DFT results

## tetragonal CdPdPt4Sb (space group #123)
HSE12s results
density of states within about 0.2 eV of the Fermi level: 0.254 states/eV per atom

## tetragonal Cr8N (space group #136)
PBEsol results
lowest optical phonon at the zone centre (negative if imaginary): 125.3 cm⁻¹

## M'-LuTaO4 (space group P2/c), +2% biaxial strain in the (100) plane, other dimensions held
HSEsol results
computed smallest direct gap: 5.947 eV

## rhombohedral ordered InAs0.4Sb0.6 (space group #166)
HSE06 results
computed band gap: 0.00 eV
experiment: InAs0.4Sb0.6 (alloy, F-43m): optical gap = 0.1 eV (298 K, approximate composition of gap minimum; may be raised by Moss-Burstein shift, optical absorption)

## MnSn2 (space group P4/mmm)
PBEsol+SOC results
remark: not the ground state
net moment: 1.00 μB/atom

## tetragonal ordered In0.5Al0.5P (space group #115), at 2 GPa
r2SCAN results
mean electron mass: 0.34 m_e

## Sn3NbN (space group Pm-3m)
PET-OMat-S (machine-learned potential) results
lowest optical phonon at the zone centre (negative if imaginary): -68.77 cm⁻¹

## tetragonal Ag4F2Se (space group #139)
r2SCAN results
volume: 20.7 Å³/atom

## InAl3Se4 (space group P63mc), on the lattice of InAl3Te4
r²SCAN+D3(BJ) results
onset of strong absorption (10 per μm): 2.704 eV
reflectance at 589 nm: 21.73 %
refractive index at 589 nm: 2.738
extinction coefficient at 589 nm: 0.141
refractive index at 193 nm: 1.723
extinction coefficient at 193 nm: 1.859

## tetragonal AgHfZr (space group #123)
r2SCAN results
lattice constant a: 3.229 Å
lattice constant c: 11.98 Å
density: 10.04 g/cm³
mean distance to the nearest neighbour: 3.011 Å

## tetragonal MnMoVW (space group #131)
r²SCAN-L results
density of states within about 0.2 eV of the Fermi level: 0.419 states/eV per atom

## tetragonal Au2Ge7La4Ni6Si (space group #121)
r2SCAN results
bulk modulus: 119 GPa

## scheelite-type zirconium(IV) silicate, at 4 GPa
HSE06 results
change in volume: -1.548 %

## monoclinic NiSb2Se6 (space group #12)
HSE06 results
remark: doubtful: it includes the strain energy of another functional's geometry
energy of formation: -0.08 eV/atom

## trigonal Ag2C2O6Sr (space group #147)
rev-vdW-DF2 results
volume: 14.4 Å³/atom

## cubic Ba4Pd (space group #221)
HISS results
bulk modulus: 14 GPa

## GaAl4BAs6 (space group P3m1)
PET-MAD-S 1.6 (machine-learned potential) results
energy of formation: -0.39 eV/atom

## trigonal Hf4Se8TaTe2 (space group #156)
SCAN results
density of states within about 0.4 eV of the Fermi level: 0.270 states/eV per atom

## Ti8SiGeC4S2 (space group Imm2), at 4 GPa
r2SCAN results
volume: 12.6 Å³/atom

## Hf2Ag2ZnF14 (space group C2/m)
HSE06 results
density: 5.472 g/cm³
mean distance to the nearest neighbour: 2.022 Å
lattice constant a: 9.043 Å
lattice constant b: 6.644 Å
lattice constant c: 9.133 Å
β of the conventional cell: 90.30 °

## monoclinic ordered TiGe0.4Si0.6 (space group #10)
LAK results
density of states within about 0.2 eV of the Fermi level: 0.472 states/eV per atom

## monoclinic Cu2SiS3 (space group Cc), +3% biaxial strain in the (001) plane
HSE06 results
volume: 18.6 Å³/atom

## hexagonal S2SeZn3 (space group #186)
evGW0@r²SCAN results
computed smallest direct gap: 3.227 eV

## orthorhombic FeRe (space group #51)
HSE06 results
computed band gap: 0.00 eV

## Sc2GeTe4 (space group Fd-3m)
GAM results
lowest optical phonon at the zone centre (negative if imaginary): 49.59 cm⁻¹

## rhombohedral MgPb3SnTe5 (space group #160), R3m order with 7% unlike pairs
GAM results
remark: doubtful: it includes the strain energy of another functional's geometry
energy of formation: -0.22 eV/atom

## PbMg4SSe4 (space group R3m)
r2SCAN results
hole mass (harmonic mean over directions): 0.583 m_e

## tetragonal AlFeSe4Sr (space group #125), at 1 GPa
HSE06 results
largest spin moment on one atom: 3.844 μB

## CaO2 (space group I41/amd)
AM05 results
remark: doubtful: it includes the strain energy of another functional's geometry
energy relative to the I4/mmm structure: 640.6 meV/atom

## cubic ScTa3 (space group #225)
HSE06 results
volume: 19.1 Å³/atom

## tetragonal Pd7W (space group #139)
PBEsol results
density of states within about 0.2 eV of the Fermi level: 0.734 states/eV per atom

## hexagonal MoNbSeTe3 (space group #187), -0.75% uniaxial strain along [1-100]
r²SCAN+rVV10 results
volume: 25.0 Å³/atom